Relaxed structures from a DFT study of one impact of a neutral 25 eV Ne atom on initially bare Si(100), with buckled dimers (p(2×2)), after adding 13.5 F per nm²; incident along the normal, on a line that passes 0.72 Å from F 1.0 Å above the top and 1.81 Å from Si 0.2 Å below the top

They can include metastable forms, forms that only their symmetry keeps from distorting, and reference structures, such as a clean host or a free molecule. Many lattices were held, and may come from another functional. Learned potentials proposed many of the starting structures, and made any amorphous part.

A slab after an impact (32 F, 32 H and 112 Si atoms), relaxed in r2SCAN with the first 64 atoms held:
176
Lattice="10.8715 10.8715 0 -10.8715 10.8715 0 0 0 24.9" pbc="T T F"
H -1.903 3.509 2
H 3.515 3.532 2.007
H -0.791 4.621 2
H 4.622 4.638 2.007
H -4.622 6.233 2.007
H 0.791 6.251 2
H -3.515 7.339 2.007
H 1.903 7.362 2
H -7.338 8.945 2
H 3.533 8.945 2
H -1.92 8.968 2.007
H 8.951 8.968 2.007
H -6.227 10.056 2
H -0.814 10.074 2.007
H 4.644 10.056 2
H 10.057 10.074 2.007
H -10.057 11.669 2.007
H -4.644 11.687 2
H 0.814 11.669 2.007
H 6.227 11.687 2
H -8.951 12.775 2.007
H -3.533 12.798 2
H 1.92 12.775 2.007
H 7.338 12.798 2
H -1.903 14.381 2
H 3.515 14.404 2.007
H -0.791 15.492 2
H 4.621 15.51 2.007
H -4.622 17.105 2.007
H 0.791 17.123 2
H -3.515 18.211 2.007
H 1.903 18.234 2
Si 0 0 2.928
Si -2.718 2.718 2.928
Si 2.718 2.718 2.928
Si -5.436 5.436 2.928
Si 0 5.436 2.928
Si 5.436 5.436 2.928
Si -8.154 8.154 2.928
Si -2.718 8.154 2.928
Si 2.718 8.154 2.928
Si 8.154 8.154 2.928
Si -5.436 10.872 2.928
Si 0 10.872 2.928
Si 5.436 10.872 2.928
Si -2.718 13.589 2.928
Si 2.718 13.589 2.928
Si 0 16.307 2.928
Si -1.359 1.359 4.287
Si -4.077 4.077 4.287
Si 1.359 4.077 4.287
Si -6.795 6.795 4.287
Si -1.359 6.795 4.287
Si 4.077 6.795 4.287
Si -9.513 9.513 4.287
Si -4.077 9.513 4.287
Si 1.359 9.513 4.287
Si 6.795 9.513 4.287
Si -6.795 12.231 4.287
Si -1.359 12.231 4.287
Si 4.077 12.231 4.287
Si -4.077 14.948 4.287
Si 1.359 14.948 4.287
Si -1.359 17.666 4.287
Si 2.714 5.436 5.614
Si -0.036 8.194 5.614
Si 5.433 8.154 5.635
Si -2.707 10.863 5.639
Si 8.15 10.893 5.638
Si -5.394 13.559 5.597
Si -0.004 13.592 5.616
Si 5.455 13.576 5.598
Si 2.725 16.313 5.638
Si 0.013 19.025 5.561
Si -0.017 2.735 5.66
Si -2.735 5.422 5.704
Si -5.465 8.151 5.664
Si 2.764 10.839 5.656
Si -8.156 10.86 5.705
Si -2.73 16.314 5.661
Si 1.325 6.831 6.903
Si 1.375 12.227 6.919
Si -6.756 14.915 6.883
Si 4.117 14.925 6.931
Si 1.334 17.706 6.934
Si -1.295 20.391 6.882
Si 1.341 1.399 7.034
Si -4.168 6.762 7.05
Si 6.782 6.834 7.009
Si -1.373 9.524 7.034
Si -4.038 12.231 6.989
Si 6.791 12.27 7.004
Si -1.36 14.926 6.991
Si -1.336 4.075 7.101
Si -6.818 9.446 7.105
Si 4.133 9.48 7.07
Si 2.739 13.588 8.234
Si -2.642 19.092 8.245
Si -2.746 8.09 8.35
Si 2.7 8.066 8.319
Si -5.367 10.856 8.335
Si 0.081 10.909 8.322
Si 10.842 10.863 8.327
Si -8.077 13.622 8.309
Si -5.452 16.247 8.275
Si 0.026 16.317 8.261
Si 0.086 5.505 8.371
Si 5.52 10.873 8.418
Si -2.647 13.54 8.393
Si 8.121 13.594 8.453
Si 5.316 16.256 8.453
Si 2.597 18.945 8.487
Si 1.944 4.577 9.53
Si 3.642 6.269 9.527
Si 1.685 15.23 9.517
Si 7.415 9.988 9.567
Si 9.089 11.764 9.61
Si -6.768 12.183 9.637
Si 4.058 12.248 9.632
Si -4.078 14.916 9.637
Si -1.346 17.677 9.594
Si -1.305 6.843 9.748
Si 1.375 9.455 9.667
Si -3.936 9.591 9.705
Si 3.402 17.034 9.695
Si -4.104 4.126 9.834
Si -1.13 12.322 9.779
Si 1.2 20.369 9.803
F 6.676 6.932 10.688
F -5.011 8.867 10.68
Si -3.052 16.65 10.792
Si -0.454 8.707 10.934
Si 2.636 10.943 10.934
Si -8.416 11.135 10.92
Si -5.455 13.585 10.942
Si 0.146 14.083 10.947
Si -2.104 10.488 10.955
Si 5.436 13.486 11.034
F 1.464 1.532 11.053
Si -2.805 5.654 11.097
F -1.06 15.156 11.085
Si -0.51 19.279 11.056
F -0.354 3.421 11.294
F 4.846 8.618 11.272
F 1.442 11.882 11.477
Si 0.976 4.255 11.594
Si 4.117 7.233 11.583
F -3.679 6.866 11.665
Si 8.272 9.533 11.704
F 6.375 12.36 11.687
F -4.517 12.69 11.884
F -6.37 14.511 11.872
Si 9.265 11.59 12.005
Si 3.492 17.346 12.016
F 0.506 5.696 12.067
F 4.616 14.141 12.237
F 2.734 7.614 12.261
F 3.361 10.476 12.27
F -2.225 4.935 12.391
F -7.666 7.972 12.436
F -7.928 10.799 12.391
F -2.863 16.459 12.358
F 0.126 18.633 12.39
F -0.028 8.422 12.451
F 0.513 13.887 12.475
F -0.169 0.442 12.653
F 4.932 6.42 12.66
F 2.332 16.474 12.66
F 4.852 16.889 12.675
F 1.748 3.643 12.822
F 7.576 8.644 12.84
F 8.687 12.795 12.855
Si -2.826 10.688 13.176
F -4.364 10.336 13.269
F -2.587 12.101 13.839
F -2.047 9.636 14.059
